Calculated properties

Within DFT-HSE06, a substitutional Ga impurity at the Sn site ($\mathrm{Ga_{Sn}}$) in trigonal Ca$_3$Al$_4$Sn$_2$ (space group P31m) (substituted fraction x = 1/6) is found to have a density of states within about 0.4 eV of the Fermi level of 0.276 states/eV per atom.